First-principles data

According to DFT (r2SCAN), a (001) slab of orthorhombic Nb7B4C4 (Immm, No. 71) (remark: on (001), O next to Nb, H to C and Nb) has an energy barrier for H2O dissociation from the molecularly adsorbed state (r²SCAN) of 0.67 eV, a dissociative adsorption barrier of gas-phase H2O (r2SCAN) of 0.08 eV and a transition-state (TS) energy for H2O splitting at the r2SCAN level of 0.081 eV. According to hybrid DFT (HSE06), Lu6WO12 (R-3) has a heat of formation of -3.40 eV per atom.